Computed values

formula & symmetry & system & theory & remark & E_form [eV] \\
\hline
Ba2AgIn7 & P-4m2 & neutral Va_In (site 1 of 5), vs. pure elements, 30 atoms/cell & r2SCAN+SOC & doubtful: it includes the strain energy of another functional's geometry & 1.04 \\
Fr3LuF6 & I4/m & neutral Va_F (6-fold site), vs. pure elements, 30 atoms/cell & HSE & doubtful: it includes the strain energy of another functional's geometry & 6.37 \\